Calculated properties

crystal; symmetry; system; method; remark; result
LaCo2BGe; I4mm; -; GGA-PBEsol; -; cell volume per atom 15 Å3/atom
Zn₄OTe₃; P4̄3m, cubic; -; r²SCAN; -; formation energy per atom -0.6 eV per atom
AlPbP (aluminum lead phosphide); P3m1, trigonal; -; r²SCAN; -; electronic density of states near the Fermi level (within about 0.2 eV) 0.423 states/eV per atom
LaCuSnS₃ (lanthanum copper tin sulfide); P2₁/m, monoclinic; (001) in-plane biaxial strain of -1%; r²SCAN; doubtful: it relaxed to a cell whose proportions differ from the given one's by over 8%; total (electronic + ionic) dielectric constant 17
ordered CdI₁.₅Cl₁.₅; C2, monoclinic; (001) in-plane biaxial strain of +2%; GGA-PBEsol; -; "unit-cell edge length a 12.86 Å; lattice constant b 6.610 Å; c 10.25 Å; ρ_calc 3.417 g/cm³; mean nearest-neighbor separation 2.573 Å; shortest Cl nearest-neighbour distance 2.489 Å"
MgWO4; C2/c; -; TASK; doubtful; hole effective mass mh* harmonically averaged over directions 1.700 m0
RhPdCuAl; F-43m; +1% biaxial strain in the (111) plane; r²SCAN; -; "unit-cell edge length a 5.982 Å; ρ_calc 9.304 g/cm³; mean nearest-neighbor separation 2.559 Å; shortest Cu nearest-neighbour distance 2.565 Å; longest center-to-vertex distance in the Cu coordination polyhedron 2.599 Å; out-of-plane strain normal to (111) -0.683 %"
Lu₂C₃N₆; R32, rhombohedral; -; HISS; -; computed minimum vertical band gap 5.613 eV
SiSO; I2₁2₁2₁, orthorhombic; -; HSE; -; computed bandgap 4.7 eV
Sc₂HfGaC (scandium hafnium gallium carbide); P4/mmm, tetragonal; -; HSE; without LO-TO splitting; maximum zone-center phonon frequency (no LO-TO splitting) 600 cm-1
ordered Ba₀.₇₅Ca₀.₂₅Te; Cmmm, orthorhombic; (001) in-plane biaxial strain of -2%; GGA-PBEsol; doubtful; "orientationally averaged electronic relative permittivity εr,∞ 6.616; n_avg (long-wavelength limit, mean over directions) 2.572"
GeSnO4; Cc; -; r²SCAN; without LO-TO splitting; maximum zone-center phonon frequency (no LO-TO splitting) 937 cm-1
TaNbWMo; I4/mmm; -1.5% biaxial strain in the (001) plane; GGA-PBEsol; -; cell volume per atom 16 Å3/atom
Ca-La-Ru-Cu compound CaLaRuCu; Amm2, orthorhombic; -; GGA-PBEsol; -; bulk modulus B 58 GPa
ZrMoV4; F-43m; -; r²SCAN; doubtful; "total EPC strength λ 0.897; mean free path le of conduction electrons at room temperature 1.279 nm"
Cd-Ag compound CdAg₃; P6̄m2, hexagonal; -; PET-OMat-S (machine-learned potential); -; formation energy per atom 0.0 eV per atom
Hf₄C₂AsSe; P6̄m2, hexagonal; -; r2SCAN+SOC; -; electronic density of states near the Fermi level (within about 0.2 eV) 0.317 states/eV per atom
Ti-Cu compound TiCu₃; Pmmn, orthorhombic; -; HSE; -; lowest optical phonon frequency at Γ (imaginary shown as negative) 99.50 cm-1
Sr2K2NiO2Te2; I4/mmm; -; GGA-PBEsol; not the ground state; "aggregate shear-wave velocity VS 2.155 km s⁻¹; ΘD (elastic) 253.8 K"
Ca₂SnP₂ (calcium tin phosphide); Cmc2₁, orthorhombic; -; PBEsol+D3(BJ); -; hole effective mass mh* harmonically averaged over directions 0.501 m0
Zr₂CSb; P6₃/mmc, hexagonal; -; MACE-MPA-0 (machine-learned potential); -; "C44 87.99 GPa; ν (Hill average) 0.304; vL (polycrystal) 5.840 km s⁻¹; aggregate shear-wave velocity VS 3.102 km s⁻¹; ΘD (elastic) 395.1 K"
NbMoN; Pmn21; -; HISS; -; cell volume per atom 12 Å3/atom
Hf4Nb4ZnIn; Cmmm; -; GGA-PBEsol; -; mean separation ⟨d⟩ between zinc and its 14 closest neighbors 3.148 Å
Sr₂Lu₂AgAuS₆; Amm2, orthorhombic; -; r²SCAN; -; "ρ_calc 6.327 g/cm³; mean nearest-neighbor separation 2.600 Å; unit-cell edge length a 10.18 Å; lattice constant b 3.986 Å; c 13.22 Å; mean separation ⟨d⟩ between gold and its 4 closest neighbors 2.509 Å"